Relaxed structures from a DFT study of a neutral Sn atom on Al's site in clean AlAs(110)

They can include metastable forms and reference structures, such as a clean host or a free molecule. Learned potentials proposed many of the starting structures, and made any amorphous part.

A slab (Al53As54H12Sn, net moment 1 μB), relaxed in r2SCAN+rVV10 with the first 24 atoms held:
120
Lattice="12.0183 0 0 0 11.331 0 0 0 30" pbc="T T F"
H 0 0.912 6
H 4.006 0.912 6
H 8.012 0.912 6
H 2.003 3.366 6.041
H 6.009 3.366 6.041
H 10.015 3.366 6.041
H 0 6.578 6
H 4.006 6.578 6
H 8.012 6.578 6
H 2.003 9.031 6.041
H 6.009 9.031 6.041
H 10.015 9.031 6.041
Al 0 0 7.29
Al 4.006 0 7.29
Al 8.012 0 7.29
As 2.003 4.249 7.29
As 6.009 4.249 7.29
As 10.015 4.249 7.29
Al 0 5.665 7.29
Al 4.006 5.665 7.29
Al 8.012 5.665 7.29
As 2.003 9.915 7.29
As 6.009 9.915 7.29
As 10.015 9.915 7.29
As 0 1.34 9.324
As 4.006 1.34 9.324
As 8.012 1.34 9.324
Al 2.003 2.753 9.257
Al 6.009 2.753 9.257
Al 10.015 2.754 9.257
As 0 7.005 9.325
As 4.006 7.006 9.323
As 8.012 7.005 9.325
Al 2.003 8.419 9.257
Al 6.009 8.419 9.257
Al 10.015 8.419 9.257
As 2.003 4.168 11.274
As 6.009 4.167 11.274
As 10.015 4.168 11.274
Al 0 5.583 11.31
Al 4.006 5.583 11.307
Al 8.012 5.583 11.31
As 2.003 9.834 11.273
As 6.009 9.834 11.273
As 10.015 9.833 11.274
Al 0 11.249 11.309
Al 4.006 11.249 11.309
Al 8.013 11.249 11.309
As 0 1.338 13.302
As 4.006 1.338 13.304
As 8.013 1.338 13.302
Al 2.003 2.754 13.287
Al 6.01 2.754 13.287
Al 10.015 2.755 13.286
As 0.001 7.004 13.303
As 4.006 7.004 13.299
As 8.012 7.004 13.303
Al 2.003 8.42 13.285
Al 6.009 8.42 13.285
Al 10.015 8.419 13.287
As 2.003 4.167 15.299
As 6.009 4.167 15.299
As 10.015 4.17 15.296
Al 0.001 5.585 15.3
Al 4.006 5.584 15.293
Al 8.011 5.585 15.3
As 2.003 9.833 15.296
As 6.009 9.833 15.296
As 10.015 9.833 15.297
Al -0.001 11.25 15.298
Al 4.006 11.25 15.3
Al 8.013 11.25 15.298
As 4.006 1.345 17.294
As 8.016 1.343 17.292
As 12.015 1.343 17.292
Al 2 2.757 17.314
Al 6.012 2.757 17.314
Al 10.015 2.764 17.311
As 0 7.007 17.296
As 4.006 7.003 17.288
As 8.012 7.007 17.296
Al 2.005 8.423 17.309
Al 6.007 8.423 17.308
Al 10.015 8.423 17.311
As 1.997 4.158 19.332
As 6.015 4.158 19.332
As 10.015 4.155 19.335
Al 4.006 5.565 19.27
Al 8.016 5.59 19.29
Al 12.015 5.59 19.29
As 2.001 9.83 19.32
As 6.011 9.83 19.32
As 10.015 9.812 19.335
Al 4.006 11.261 19.288
Al 8.018 11.252 19.281
Al 12.013 11.252 19.281
As 4.006 7.049 21.216
As 0.004 1.353 21.292
As 4.006 1.368 21.302
As 8.008 1.353 21.292
As 0.007 7.018 21.307
As 8.005 7.018 21.307
Al 2.006 2.794 21.4
Al 6.006 2.794 21.4
Al 10.015 2.77 21.401
Al 10.015 8.439 21.412
Al 2.007 8.462 21.39
Al 6.006 8.462 21.39
Al -0.001 10.836 22.849
Al 8.013 10.836 22.849
Al 8.037 5.163 22.864
Al 11.994 5.163 22.863
Al 4.006 10.841 22.852
Sn 4.006 5.52 23.372
As 10.015 3.984 23.539
As 2.005 9.673 23.531
As 6.007 9.673 23.531
As 10.015 9.675 23.538
As 1.912 3.93 23.575
As 6.1 3.93 23.576

A slab (Al53As54H12Sn, net moment 1 μB), relaxed in r2SCAN+rVV10 with the first 24 atoms held:
120
Lattice="12.0183 0 0 0 11.331 0 0 0 30" pbc="T T F"
H 0 0.912 6
H 4.006 0.912 6
H 8.012 0.912 6
H 2.003 3.366 6.041
H 6.009 3.366 6.041
H 10.015 3.366 6.041
H 0 6.578 6
H 4.006 6.578 6
H 8.012 6.578 6
H 2.003 9.031 6.041
H 6.009 9.031 6.041
H 10.015 9.031 6.041
Al 0 0 7.29
Al 4.006 0 7.29
Al 8.012 0 7.29
As 2.003 4.249 7.29
As 6.009 4.249 7.29
As 10.015 4.249 7.29
Al 0 5.665 7.29
Al 4.006 5.665 7.29
Al 8.012 5.665 7.29
As 2.003 9.915 7.29
As 6.009 9.915 7.29
As 10.015 9.915 7.29
As 0 1.34 9.325
As 4.006 1.34 9.325
As 8.012 1.34 9.324
Al 2.003 2.753 9.256
Al 6.009 2.754 9.257
Al 10.015 2.754 9.257
As 0 7.006 9.324
As 4.006 7.006 9.324
As 8.012 7.006 9.324
Al 2.003 8.419 9.257
Al 6.01 8.419 9.257
Al 10.015 8.419 9.257
As 2.003 4.17 11.271
As 6.009 4.168 11.274
As 10.016 4.168 11.274
Al -0.001 5.584 11.308
Al 4.007 5.584 11.308
Al 8.012 5.583 11.309
As 2.003 9.833 11.275
As 6.01 9.834 11.274
As 10.015 9.834 11.274
Al 0 11.248 11.309
Al 4.006 11.248 11.309
Al 8.012 11.25 11.31
As 0 1.338 13.302
As 4.006 1.339 13.302
As 8.012 1.341 13.302
Al 2.003 2.754 13.28
Al 6.009 2.755 13.287
Al 10.016 2.755 13.287
As -0.001 7.004 13.302
As 4.007 7.004 13.302
As 8.012 7.002 13.302
Al 2.003 8.42 13.288
Al 6.01 8.42 13.286
Al 10.014 8.42 13.286
As 2.003 4.173 15.288
As 6.009 4.166 15.3
As 10.015 4.166 15.3
Al 4.011 5.586 15.298
Al 8.012 5.582 15.298
Al 12.014 5.586 15.298
As 2.003 9.834 15.299
As 6.012 9.836 15.294
As 10.012 9.836 15.294
Al 4.008 11.248 15.296
Al 12.017 11.248 15.296
Al 8.012 11.255 15.299
As 4.012 1.336 17.296
As 8.012 1.341 17.298
As 12.012 1.336 17.297
Al 2.003 2.732 17.274
Al 6.013 2.76 17.316
Al 10.011 2.76 17.317
As 4.012 7.017 17.285
As 8.012 7 17.292
As 12.012 7.017 17.285
Al 2.003 8.425 17.315
Al 6.02 8.428 17.308
Al 10.005 8.428 17.308
As 2.003 4.24 19.225
As 6.013 4.15 19.34
As 10.012 4.15 19.34
Al 4.051 5.618 19.291
Al 8.012 5.584 19.291
Al 11.973 5.618 19.291
As 2.003 9.812 19.342
As 6.023 9.811 19.334
As 10.001 9.81 19.335
Al 4.014 11.214 19.265
Al 12.01 11.214 19.266
Al 8.012 11.256 19.296
As 4.115 1.273 21.309
As 11.909 1.273 21.309
As 8.012 1.353 21.31
As 4.008 7.032 21.295
As 8.012 7.011 21.292
As 12.016 7.033 21.295
Sn 2.002 2.817 21.432
Al 6.041 2.832 21.444
Al 9.983 2.832 21.445
Al 2.003 8.458 21.429
Al 6.02 8.453 21.421
Al 10.004 8.454 21.422
Al 4.048 5.174 22.836
Al 8.012 5.15 22.838
Al 11.977 5.172 22.834
Al 8.012 10.802 22.836
Al 4.018 10.736 22.861
Al 12.006 10.736 22.861
As 6.018 4.018 23.59
As 10.007 4.019 23.591
As 2.003 9.644 23.585
As 6.033 9.639 23.573
As 9.991 9.639 23.574
As 2.003 4.133 23.681

A slab (Al53As54H12Sn, net moment 1 μB), relaxed in r2SCAN+rVV10 with the first 24 atoms held:
120
Lattice="12.0183 0 0 0 11.331 0 0 0 30" pbc="T T F"
H 0 0.912 6
H 4.006 0.912 6
H 8.012 0.912 6
H 2.003 3.366 6.041
H 6.009 3.366 6.041
H 10.015 3.366 6.041
H 0 6.578 6
H 4.006 6.578 6
H 8.012 6.578 6
H 2.003 9.031 6.041
H 6.009 9.031 6.041
H 10.015 9.031 6.041
Al 0 0 7.29
Al 4.006 0 7.29
Al 8.012 0 7.29
As 2.003 4.249 7.29
As 6.009 4.249 7.29
As 10.015 4.249 7.29
Al 0 5.665 7.29
Al 4.006 5.665 7.29
Al 8.012 5.665 7.29
As 2.003 9.915 7.29
As 6.009 9.915 7.29
As 10.015 9.915 7.29
As 0 1.34 9.324
As 4.006 1.34 9.325
As 8.013 1.34 9.324
Al 2.003 2.753 9.257
Al 6.009 2.753 9.257
Al 10.015 2.754 9.257
As 0 7.006 9.324
As 4.006 7.008 9.322
As 8.012 7.006 9.324
Al 2.002 8.42 9.257
Al 6.01 8.42 9.257
Al 10.015 8.42 9.258
As 2.003 4.168 11.274
As 6.009 4.168 11.274
As 10.015 4.17 11.272
Al 0 5.584 11.309
Al 4.006 5.582 11.302
Al 8.012 5.584 11.309
As 2.003 9.834 11.274
As 6.01 9.834 11.274
As 10.015 9.833 11.275
Al -0.001 11.25 11.31
Al 4.006 11.249 11.311
Al 8.013 11.25 11.31
As 4.006 1.339 13.305
As 8.015 1.341 13.302
As 12.016 1.341 13.302
Al 2.002 2.753 13.286
Al 6.01 2.753 13.286
Al 10.015 2.76 13.286
As 0 7.002 13.303
As 4.006 7.008 13.293
As 8.012 7.002 13.304
Al 1.999 8.421 13.287
Al 6.013 8.421 13.287
Al 10.015 8.418 13.288
As 1.998 4.167 15.3
As 6.014 4.167 15.3
As 10.015 4.166 15.301
Al 4.006 5.566 15.267
Al 8.017 5.587 15.303
Al 12.013 5.587 15.303
As 1.998 9.843 15.291
As 6.014 9.843 15.291
As 10.015 9.827 15.298
Al 4.006 11.253 15.304
Al 8.022 11.253 15.298
Al 12.009 11.253 15.298
As 4.006 7.089 17.198
As 4.006 1.331 17.306
As 8.024 1.326 17.301
As 12.007 1.326 17.301
Al 1.994 2.726 17.289
Al 6.018 2.726 17.289
Al 10.015 2.76 17.319
As 8.016 7.004 17.298
As 12.015 7.004 17.298
Al 10.015 8.433 17.326
Al 1.962 8.462 17.321
Al 6.05 8.462 17.321
As 10.015 4.137 19.347
Sn 4.006 5.568 19.324
Al 8.054 5.608 19.309
Al 11.977 5.608 19.309
As 2.003 9.823 19.349
As 6.009 9.823 19.349
As 10.015 9.813 19.348
Al 4.006 11.247 19.315
Al 8.018 11.245 19.312
Al 12.013 11.245 19.312
As 1.886 4.061 19.359
As 6.127 4.061 19.359
As 4.006 1.346 21.314
As 8.021 1.34 21.314
As 12.009 1.34 21.314
As -0.001 7.017 21.312
As 8.013 7.017 21.312
Al 10.015 2.786 21.447
As 4.006 7.08 21.45
Al 1.966 8.493 21.449
Al 6.047 8.493 21.449
Al 10.015 8.459 21.441
Al 1.998 2.754 21.499
Al 6.014 2.755 21.499
Al 8.02 5.128 22.833
Al 12.01 5.128 22.832
Al 4.006 10.783 22.83
Al 8.023 10.79 22.843
Al 12.007 10.79 22.844
Al 4.006 5.075 22.853
As 1.984 4.007 23.597
As 6.028 4.007 23.598
As 10.015 4.003 23.575
As 1.997 9.681 23.588
As 6.015 9.681 23.588
As 10.015 9.654 23.581

A slab (Al53As54H12Sn, net moment 1 μB), relaxed in r2SCAN+rVV10 with the first 24 atoms held:
120
Lattice="12.0183 0 0 0 11.331 0 0 0 30" pbc="T T F"
H 0 0.912 6
H 4.006 0.912 6
H 8.012 0.912 6
H 2.003 3.366 6.041
H 6.009 3.366 6.041
H 10.015 3.366 6.041
H 0 6.578 6
H 4.006 6.578 6
H 8.012 6.578 6
H 2.003 9.031 6.041
H 6.009 9.031 6.041
H 10.015 9.031 6.041
Al 0 0 7.29
Al 4.006 0 7.29
Al 8.012 0 7.29
As 2.003 4.249 7.29
As 6.009 4.249 7.29
As 10.015 4.249 7.29
Al 0 5.665 7.29
Al 4.006 5.665 7.29
Al 8.012 5.665 7.29
As 2.003 9.915 7.29
As 6.009 9.915 7.29
As 10.015 9.915 7.29
As 0 1.34 9.325
As 4.007 1.34 9.325
As 8.012 1.341 9.324
Al 2.003 2.751 9.252
Al 6.009 2.754 9.257
Al 10.015 2.754 9.257
As -0.001 7.006 9.325
As 4.007 7.006 9.325
As 8.012 7.004 9.325
Al 2.003 8.419 9.258
Al 6.01 8.419 9.258
Al 10.014 8.419 9.258
As 2.003 4.173 11.264
As 6.01 4.166 11.275
As 10.015 4.166 11.275
Al 4.011 5.584 11.31
Al 8.012 5.582 11.312
Al 12.014 5.584 11.31
As 2.003 9.833 11.276
As 6.012 9.835 11.273
As 10.012 9.835 11.273
Al 4.008 11.246 11.308
Al 12.017 11.246 11.308
Al 8.012 11.253 11.31
As 4.012 1.336 13.305
As 8.012 1.336 13.307
As 12.013 1.336 13.305
Al 2.003 2.731 13.25
Al 6.014 2.757 13.291
Al 10.01 2.757 13.291
As 4.011 7.011 13.298
As 8.012 6.996 13.306
As 12.014 7.011 13.298
Al 2.003 8.422 13.291
Al 6.019 8.422 13.287
Al 10.006 8.422 13.287
As 2.003 4.246 15.198
As 6.014 4.165 15.303
As 10.011 4.165 15.303
Al 4.048 5.621 15.312
Al 8.012 5.593 15.318
Al 11.976 5.621 15.311
As 2.003 9.823 15.308
As 6.021 9.82 15.305
As 10.004 9.82 15.305
Al 4.014 11.216 15.277
Al 12.011 11.216 15.277
Al 8.012 11.253 15.31
As 4.118 1.253 17.316
As 8.012 1.327 17.311
As 11.906 1.253 17.316
Sn 2.003 2.767 17.349
Al 6.049 2.788 17.341
Al 9.975 2.788 17.341
As 4.008 7.01 17.314
As 8.012 7 17.313
As 12.017 7.01 17.314
Al 2.003 8.425 17.34
Al 6.016 8.427 17.341
Al 10.008 8.427 17.341
Al 4.051 5.617 19.333
Al 8.012 5.587 19.326
Al 11.974 5.617 19.333
Al 8.012 11.246 19.328
As 6.013 4.151 19.362
As 10.011 4.151 19.362
As 2.003 9.805 19.357
As 6.022 9.804 19.362
As 10.002 9.804 19.362
Al 4.013 11.206 19.368
Al 12.011 11.206 19.368
As 2.003 4.236 19.485
As 4.012 1.351 21.323
As 8.012 1.355 21.313
As 12.013 1.351 21.323
As 4.012 7.029 21.332
As 8.012 7.013 21.322
As 12.012 7.029 21.332
Al 2.003 2.755 21.518
Al 6.013 2.789 21.458
Al 10.011 2.789 21.458
Al 2.003 8.457 21.462
Al 6.02 8.457 21.466
Al 10.005 8.457 21.466
Al 4.014 5.125 22.837
Al 8.012 5.124 22.841
Al 12.011 5.125 22.837
Al 4.01 10.786 22.842
Al 8.012 10.802 22.841
Al 12.015 10.786 22.842
As 2.003 4.027 23.599
As 6.011 4.004 23.584
As 10.013 4.004 23.584
As 2.003 9.677 23.585
As 6.016 9.679 23.588
As 10.009 9.679 23.588

A slab (Al53As54H12Sn, net moment 1 μB), relaxed in r2SCAN+rVV10 with the first 24 atoms held:
120
Lattice="12.0183 0 0 0 11.331 0 0 0 30" pbc="T T F"
H 0 0.912 6
H 4.006 0.912 6
H 8.012 0.912 6
H 2.003 3.366 6.041
H 6.009 3.366 6.041
H 10.015 3.366 6.041
H 0 6.578 6
H 4.006 6.578 6
H 8.012 6.578 6
H 2.003 9.031 6.041
H 6.009 9.031 6.041
H 10.015 9.031 6.041
Al 0 0 7.29
Al 4.006 0 7.29
Al 8.012 0 7.29
As 2.003 4.249 7.29
As 6.009 4.249 7.29
As 10.015 4.249 7.29
Al 0 5.665 7.29
Al 4.006 5.665 7.29
Al 8.012 5.665 7.29
As 2.003 9.915 7.29
As 6.009 9.915 7.29
As 10.015 9.915 7.29
Al 2.003 2.732 9.231
As 4.011 1.337 9.33
As 8.012 1.337 9.329
As 12.013 1.337 9.33
Al 6.015 2.757 9.261
Al 10.01 2.757 9.261
As 4.011 7.014 9.319
As 8.012 6.995 9.328
As 12.013 7.014 9.319
Al 2.003 8.421 9.261
Al 6.02 8.42 9.257
Al 10.004 8.42 9.257
As 2.003 4.254 11.172
As 6.012 4.164 11.282
As 10.012 4.164 11.282
Al 4.047 5.62 11.32
Al 8.012 5.59 11.329
Al 11.978 5.62 11.32
As 2.003 9.822 11.286
As 6.023 9.817 11.281
As 10.001 9.817 11.281
Al 4.017 11.213 11.291
Al 12.008 11.213 11.291
Al 8.012 11.252 11.322
As 4.126 1.24 13.329
As 11.899 1.24 13.329
As 8.012 1.324 13.324
Sn 2.003 2.759 13.33
Al 6.047 2.78 13.318
Al 9.977 2.78 13.318
As 4.008 7.005 13.324
As 8.012 6.995 13.324
As 12.016 7.005 13.324
Al 2.003 8.42 13.318
Al 6.017 8.422 13.318
Al 10.008 8.422 13.318
As 6.012 4.162 15.33
As 10.012 4.162 15.33
Al 8.012 5.587 15.342
As 2.003 9.818 15.326
As 6.024 9.814 15.331
As 10.001 9.814 15.331
Al 8.012 11.248 15.348
Al 4.05 5.621 15.351
Al 11.974 5.621 15.351
Al 4.017 11.206 15.386
Al 12.008 11.206 15.386
As 2.003 4.257 15.461
As 4.012 1.333 17.333
As 8.012 1.336 17.328
As 12.013 1.333 17.333
As 4.013 7.014 17.342
As 8.012 6.991 17.334
As 12.011 7.014 17.342
Al 2.003 2.729 17.418
Al 6.014 2.757 17.367
Al 10.011 2.757 17.367
Al 2.003 8.421 17.368
Al 6.023 8.422 17.374
Al 10.002 8.422 17.374
Al 4.011 5.573 19.341
Al 8.012 5.567 19.341
Al 12.014 5.573 19.341
Al 4.008 11.237 19.345
Al 8.012 11.246 19.341
Al 12.017 11.237 19.345
As 6.008 4.145 19.372
As 10.016 4.145 19.372
As 2.003 4.153 19.39
As 2.003 9.815 19.369
As 6.013 9.818 19.374
As 10.011 9.818 19.373
As 0 1.35 21.33
As 4.006 1.35 21.33
As 8.012 1.356 21.328
As -0.001 7.017 21.325
As 4.007 7.017 21.325
As 8.012 7.015 21.324
Al 2.003 2.779 21.478
Al 6.008 2.782 21.465
Al 10.017 2.782 21.465
Al 2.003 8.445 21.459
Al 6.011 8.446 21.461
Al 10.014 8.446 21.461
Al -0.001 5.137 22.856
Al 4.007 5.137 22.856
Al 8.012 5.134 22.854
Al -0.001 10.796 22.855
Al 4.007 10.796 22.855
Al 8.012 10.8 22.852
As 2.003 4.014 23.593
As 6.009 4.009 23.585
As 10.016 4.009 23.585
As 2.003 9.668 23.582
As 6.011 9.67 23.583
As 10.013 9.67 23.583
